Q: What does DFT-LDA give for TiNi2 [Fd-3m] (-1.6% uniaxial strain along [001])?
A: The calculated bandgap is 0.00 eV.

Task: estimate the DFT-LDA result for Ba2Sr2Cd4Si3Ge [#107] (fixed Ba2Sr2Mg4Si3Ge cell).
Answer: calculated bandgap 0.00 eV